Calculated properties

## At1 Bi1 (No. 12), tellurium-for-bismuth substitution (Te_{Bi}) (5-fold site), 1 of 12 replaced
r2SCAN+D3(BJ) results
remark: doubtful
energy of substitution: 1.16 eV

## spinel ZnGa₂O₄ (No. 227), hafnium-for-zinc substitution (Hf_{Zn}), 1 of 8 replaced
DFT-HSE06 results
remark: doubtful: it includes the strain energy of another functional's geometry
energy of substitution: 0.31 eV

## yttrium arsenide Y₅As₃ (No. 193), scandium-for-yttrium substitution (Sc_{Y}) (15-fold site), 1 of 20 replaced
DFT-r2SCAN results
energy of substitution: 0.34 eV

## Sn3Ge3Si2 (Pm), Al substituting for Sn (next to 3 Ge and 1 Sn), 1 in 12
DFT-PBEsol results
energy of substitution: 0.14 eV

## KInO2 (R-3m), Al substituting for In, 1 in 7
DFT-HSE06 results
remark: doubtful: it includes the strain energy of another functional's geometry
energy of substitution: -2.73 eV

## MnNiN2 (I-42d), Zn substituting for Ni, 1 in 8
DFT-r2SCAN results
energy of substitution: 0.06 eV

## ruthenium boride Ru₂B₃ (No. 194), zirconium-for-ruthenium substitution (Zr_{Ru}), 1 of 16 replaced
r2SCAN+rVV10 results
remark: doubtful: it includes the strain energy of another functional's geometry
energy of substitution: 1.09 eV

## intermetallic TaCo₃ (No. 194), nickel-for-cobalt substitution (Ni_{Co}), 1 of 18 replaced
DFT (LDA) results
remark: doubtful: it includes the strain energy of another functional's geometry
energy of substitution: -0.09 eV